transition-state theory on r²SCAN+rVV10 run on bare TiN(100), reaction [C2H3O2]* + MoO2Br2 → Br* + [C2H3O2]MoO2Br* at a full inhibitor layer of acetic acid (bound by AcOH → C2H3O2* + ½ H2; 5.6 per nm²), 1.78 nm² cell, gas at 10 Pa (remark: not checked against measurements; from a constrained structure, not a true saddle; the adsorbed precursor is ionized, so this holds only at about one per cell; the constraint may raise the top; with estimated vibrations) finished: kB T² d ln k/dT for the reaction from the adsorbed state at 400 °C = 1.23 eV, log10 of the first-order pre-exponential factor for reaction of the adsorbed species in s⁻¹ at 400 °C = 11.1, log10 of the rate constant from the adsorbed state in s⁻¹ at 400 °C = 1.9, log10(r_fwd / s⁻¹) per site at 400 °C, reverse reaction neglected = -5.5